Simulation summary

formation of cyclo[C(CH3)CH(SiI)CHCHCH]* and I* from cyclo[C(CH3)CH(SiI2)CHCHCH]* on the Sc/Si-terminated ScSi(010) slab (bulk axes c < a < b); rev-vdW-DF2; dTS(Si-I), breaking bond: 3.43 Å; absolute value of the transition-state imaginary frequency, frozen slab: 38 cm^-1; net adsorbate charge at the transition state from Bader analysis: -1.62 e; ZPE correction to Ea,fwd: -0.02 eV
Rh(CO)4 on CO-precovered Rh(111) (6.0 CO/nm²), 1.01 nm² cell; optB88-vdW//rev-vdW-DF2 (remark: the same calculation in rev-vdW-DF2 missed its lab check on clean surfaces; a ligand is bound by another atom than usual; the layer rearranges into a higher form than its reference, and a lower one may exist); ΔEf [Rh(s), CH4(g), H2O(g), H2(g) reference]: 4.80 eV; change in adsorption energy relative to the clean surface (positive = weaker binding): 0.47 eV